| Formula | Theory | Mo–I bond distance in the adsorbate [Å] | Mo–O bond distance in the adsorbate [Å] |
|---|---|---|---|
| MoO2I2 surface species on a Mo3Si(110) slab with silicon termination | rev-vdW-DF2 | 2.87 | 2.06 |